Simulation summary

compound, symmetry, case, method, remark, A_iso(¹⁷⁷Hf) [MHz], dipolar ¹⁷⁷Hf hyperfine coupling constant T (A∥ = a_iso + 2T) [MHz]
monoclinic hafnium oxide, P2₁/c, "B on the Hf site, charge 0, spin 1/2, about C1 symmetry, nucleus: Hf with 7 O at 2.02 to 2.35 Å, 2.11 Å from the atom with the most spin", PBEsol on HSE06 geometries, the isotropic part lacks core polarization, -23.7, 1.95